DFT results

r2SCAN gives monoclinic Lu2MnHf2N5 (space group No. 12) a largest atomic magnetic moment of 4.02 μ_B, a μ_0M_s of 0.00 T, a magnitude of the spin polarisation P at the Fermi energy of 0.00 % and an energy of the lowest non-ferromagnetic order relative to the ferromagnetic state of -20 meV per magnetic atom.